Calculations on a (001)-oriented surface of Cs₂Pt₃Ge₄ (cesium platinum germanide) in No. 72 with r2SCAN+rVV10 yield an electron work function of 1.1 eV.